Calculated properties

crystal; space group; system; functional; result
barium zinc oxide (Ba2ZnO3); C2/c; interstitial Mg (Mg_i); the study of a defect (r2SCAN, against HSE06's band edges); "defect formation energy at mid-gap under the most favorable growth conditions 2.78 eV; midgap interstitial formation energy E_form relative to the elemental phase 0.45 eV"
pyrophyllite dehydroxylate (Al2Si4O11); -; B replacing Si (B_Si); the study of a defect (r2SCAN+rVV10, against HSE06's band edges, with one trapped carrier's self-interaction removed); defect formation energy at mid-gap under the most favorable growth conditions 0.12 eV